Simulation summary

According to DFT-r2SCAN, cobalt monoaluminide (CoAl) (Pm-3m, no. 221) (in uniaxial strain normal to (100), lateral lattice held) (remark: run without spin, though a magnetic state lies lower at the highest stress; past the first instability in r2SCAN) has a bond length d of the most stretched Co–Co pair at a tensile strain of 66% of 4.681 Å and a bond length d of the most stretched Co–Co pair at a tensile strain of 69% of 4.765 Å.
At the DFT-PBEsol level, equiatomic cobalt-iron (CoFe) (Pm-3m, no. 221) (in tension along [100], other stresses relaxed) shows a bond length d of the most stretched Co–Co pair at a tensile strain of 0% of 2.802 Å, a bond length d of the most stretched Co–Co pair at a tensile strain of 1% of 2.830 Å, a bond length d of the most stretched Co–Co pair at a tensile strain of 2.5% of 2.872 Å, a bond length d of the most stretched Co–Co pair at a tensile strain of 5% of 2.942 Å, a bond length d of the most stretched Co–Co pair at a tensile strain of 7.5% of 3.012 Å and a bond length d of the most stretched Co–Co pair at a tensile strain of 10% of 3.082 Å.